According to rev-vdW-DF2//r2SCAN+rVV10, the reaction Rh(acac)3 → C15H20O6Rh* + H* (by C-H scission; Rh(acac)3 = tris(acetylacetonato)rhodium) on bare (111) face of copper (simulation cell cross-section 1.48 nm²) (remark: r2SCAN+rVV10 missed its lab check on barriers; a lower, reacted state exists) has a surface reaction barrier starting from the adsorbed state of 0.88 eV.

At the r2SCAN+rVV10 level, (cyclopentadienyl)tris(dimethylamido)hafnium adsorbed on wurtzite CoO(0001) with 5.7 bridging OH per nm² (a model of cobalt's native oxide) (1.40 nm² cell) (remark: not checked against measurements; includes a rearrangement of the surface) shows a ΔE_ads for the molecularly adsorbed state (negative = stable) of -1.89 eV.

According to transition-state theory on rev-vdW-DF2//r2SCAN+rVV10, the reaction C2H5S* + H2 → EtSH + H* at a full inhibitor layer of ethanethiol (bound by EtSH → C2H5S* + ½ H2; 5.0 per nm²) on clean (100)-oriented TiN surface (1.78 nm² surface unit cell, gas-phase pressure of 10 Pa) (remark: r2SCAN+rVV10 missed its lab check on layers' densities and losses; from a constrained structure, not a true saddle; the loss may only thin the layer; with estimated vibrations) has a log10 of the net turnover frequency in s⁻¹ at 150 °C, neglecting competing reactions of -11.5, a log10 of the net turnover frequency in s⁻¹ at 250 °C, neglecting competing reactions of -8.0, a log10 of the net turnover frequency in s⁻¹ at 350 °C, neglecting competing reactions of -5.6 and a log10 of the net turnover frequency in s⁻¹ at 450 °C, neglecting competing reactions of -3.9.

At the transition-state theory on r2SCAN+rVV10 level, the reaction RuO4 → RuO3* + O* at a full inhibitor layer of ethanethiol (bound by EtSH → C2H5S* + ½ H2; 6.3 per nm²) on bare Ru(0001) (1.57 nm² cell, gas at 10 Pa) (remark: not checked against measurements; each molecule is taken to wait as the bound ion; from a constrained structure, not a true saddle; the adsorbed precursor is ionized, so this holds only at about one per cell; the inhibitors move aside, over an unknown barrier; the rate leaves out the wait in a deeper state, so may be far too fast; the top may be a constrained point on the way into the layer; with estimated vibrations) shows a log10 of the net turnover frequency in s⁻¹ at 150 °C, neglecting competing reactions of -0.4, a log10 of the net turnover frequency in s⁻¹ at 250 °C, neglecting competing reactions of 1.8 and a log10 of the net turnover frequency in s⁻¹ at 350 °C, neglecting competing reactions of 2.8.